First-principles data

* MgCoB4 (space group No. 55): r2SCAN density 4.17 g/cm³, energy above competing phases -5 meV/atom, cohesive energy 5.44 eV/atom, states at Fermi level 0.12 per eV per atom
* RhSiSe (space group No. 14): r2SCAN+rVV10 density 6.83 g/cm³, energy above competing phases 12 meV/atom, cohesive energy 5.12 eV/atom
* Bi3Ir8Sb5Se6S2 (space group No. 1): r2SCAN density 11.34 g/cm³, energy above competing phases 12 meV/atom, cohesive energy 4.51 eV/atom
* NH4WO3 (space group P-4m2): r2SCAN density 6.68 g/cm³, energy above competing phases 48 meV/atom, cohesive energy 4.58 eV/atom, states at Fermi level 0.11 per eV per atom
* Y3GeSe2 (space group No. 71): r2SCAN+rVV10 density 5.65 g/cm³, energy above competing phases -8 meV/atom, cohesive energy 5.59 eV/atom, states at Fermi level 0.27 per eV per atom
* CaNbPd6 (space group No. 225): PBEsol density 10.33 g/cm³, energy above competing phases 23 meV/atom, states at Fermi level 0.17 per eV per atom
* CH2O2F2 (space group No. 15): r2SCAN density 2.03 g/cm³, energy above competing phases 118 meV/atom, cohesive energy 4.23 eV/atom
* PbSe2 (space group No. 140): r2SCAN+rVV10 density 7.56 g/cm³, energy above competing phases 30 meV/atom, cohesive energy 3.25 eV/atom, states at Fermi level 0.01 per eV per atom